DFT results

KMgSb (P4/nmm, no. 129)
functional: G0W0 with the Wannier-Mott model (from r2SCAN)
lowest direct excitonic transition energy from G₀W₀ and the Bethe–Salpeter equation: 2.32 eV

Rb$_2$GeP$_2$ (Ibam, no. 72)
functional: G0W0 with the Bethe-Salpeter equation (from r2SCAN)
lowest direct excitonic transition energy from G₀W₀ and the Bethe–Salpeter equation: 2.09 eV
calculated exciton binding energy E$_b$ accounted for in the optical band gap: 0.60 eV

pyrite-type ZnSe$_2$ (Pa$\bar{3}$, no. 205)
functional: G0W0 with the Wannier-Mott model (from r2SCAN)
remark: with the binding by the Wannier-Mott model
lowest direct excitonic transition energy from G₀W₀ and the Bethe–Salpeter equation: 2.02 eV

cubic SrZrO$_3$ (Pm$\bar{3}$m, no. 221)
functional: G0W0 with the Bethe-Salpeter equation (from r2SCAN)
lowest direct excitonic transition energy from G₀W₀ and the Bethe–Salpeter equation: 5.52 eV

Ba$_2$CaO$_3$ (P$\bar{3}$m1, no. 164)
functional: G0W0 with the Bethe-Salpeter equation (from r2SCAN)
lowest direct excitonic transition energy from G₀W₀ and the Bethe–Salpeter equation: 3.92 eV
calculated exciton binding energy E$_b$ accounted for in the optical band gap: 0.49 eV

Ag2Mg2TeO6 (C2/m)
functional: G0W0 with the Bethe-Salpeter equation (from r2SCAN)
lowest direct excitonic transition energy from G₀W₀ and the Bethe–Salpeter equation: 3.00 eV
calculated exciton binding energy E$_b$ accounted for in the optical band gap: 0.40 eV

KTaO$_3$ (Pm$\bar{3}$m, no. 221)
functional: G0W0 with the Bethe-Salpeter equation (from r2SCAN)
lowest direct excitonic transition energy from G₀W₀ and the Bethe–Salpeter equation: 4.36 eV